DFT results

[r2SCAN+rVV10] Cs3AuPbGe3 [P21/m]: elastic shear modulus = 9 GPa, E = 23.4 GPa
[r2SCAN] tetragonal CrMnPt2 intermetallic [P4/mmm]: elastic shear modulus = 112 GPa, E = 280 GPa
[r2SCAN] tetragonal ScPt5Ge (scandium platinum germanide) [P4/mmm]: elastic shear modulus = 85.6 GPa, E = 226 GPa
[r2SCAN] Zn2P2S6 [C2/m]: elastic shear modulus = 15 GPa, E = 38 GPa
[r2SCAN] tetragonal ScVGe (scandium vanadium germanide) [I4/mmm]: elastic shear modulus = 50 GPa, E = 130 GPa
[r2SCAN+rVV10] monoclinic HgAuI3 (mercury gold iodide) [Cc]: elastic shear modulus = 5 GPa, E = 14 GPa
[PBE] La2NiZn5 [P21/m]: elastic shear modulus = 23.9 GPa, E = 64 GPa
[r2SCAN+rVV10] triclinic AuScF6 (gold scandium fluoride) [P-1]: elastic shear modulus = 14.1 GPa, E = 35.7 GPa
[r2SCAN] orthorhombic RhSi (rhodium monosilicide) [Pnma], nonmagnetic calculation: elastic shear modulus = 105 GPa, E = 270 GPa
[r2SCAN] hexagonal EuCdPb intermetallic [P63mc]: elastic shear modulus = 28 GPa, E = 68 GPa
[r2SCAN+U] K2Co2O5 [Cmce]: elastic shear modulus = 15 GPa, E = 39 GPa
[r2SCAN] LiZnGe [P-6m2]: elastic shear modulus = 39 GPa, E = 95 GPa
[PBE] orthorhombic ZrCo2Si5 (zirconium cobalt silicide) [Cmmm]: elastic shear modulus = 91 GPa, E = 228 GPa
[r2SCAN+rVV10] tetragonal K5Te3 (potassium telluride) [I4/m]: elastic shear modulus = 11 GPa, E = 28 GPa
[r2SCAN] tetragonal EuCo2Si2 (europium cobalt silicide) [I4/mmm]: elastic shear modulus = 88 GPa, E = 209 GPa
[r2SCAN] tetragonal CaN2OSc2 [I4/mmm]: elastic shear modulus = 127 GPa, E = 304 GPa